Simulation summary

## amorphous Ga-Zn-O with Ga:Zn = 1:5, O atom (bonded to 4 Zn; 3.97 Å from the defect) at an O vacancy (charge 0; the missing O was bonded to 4 Zn; nearest metals Zn at 1.3 Å, Zn at 1.7 Å, Zn at 1.8 Å, Zn at 2.9 Å and Zn at 3.5 Å)
DFT-r2SCAN results
remark: not checked against measurements; a learned potential made the glass; with the core hole its sign may differ
initial-state O 1s binding-energy shift (relative to its element's mean in the defect-free film): -0.07 eV
initial-state O 1s binding-energy shift (relative to the same atom without the defect): 0.01 eV

## (001)-oriented polar orthorhombic HfO₂ (space group Pca2_1) between short-circuited titanium-terminated TiN(111) electrodes, t = 10 cation layers, B1 TiN strain-matched to the film, abrupt monodomain model, P = 0 for cubic fluorite, P pointing from the first layer to the last
r2SCAN+rVV10 results
remark: not checked against measurements
density of states at the Fermi level in cation plane 7: 0.00011 per eV per cation
density of states at the Fermi level in cation plane 8: 0.0015 per eV per cation
density of states at the Fermi level in cation plane 9: 0.019 per eV per cation
density of states at the Fermi level in cation plane 10: 0.29 per eV per cation

## the reactant complex of the gas-phase protolysis Cu(P(CH3)3)(acac) + N2H4 → Cu(P(CH3)3)(NH2NH) + Hacac, singlet; Hacac: acetylacetone (enol), acac: acetylacetonate
ωB97M-V//ωB97X-D3(BJ) results
remark: not checked against measurements
enthalpy at 298 K relative to the separated reactants: -45.6 kJ/mol

## gaseous GaCl2(NiPr2), name: dichloro(diisopropylamido)gallium
G0W0@ωB97X-D3(BJ)//ωB97X-D3(BJ) results
remark: not checked against measurements
binding energy of occupied level 14 (counted from the highest, with levels of like energy grouped): 15.3 eV
binding energy of occupied level 15 (counted from the highest, with levels of like energy grouped): 16.0 eV
binding energy of occupied level 16 (counted from the highest, with levels of like energy grouped): 16.9 eV
binding energy of occupied level 17 (counted from the highest, with levels of like energy grouped): 18.6 eV
binding energy of occupied level 18 (counted from the highest, with levels of like energy grouped): 20.1 eV
binding energy of occupied level 19 (counted from the highest, with levels of like energy grouped): 22.6 eV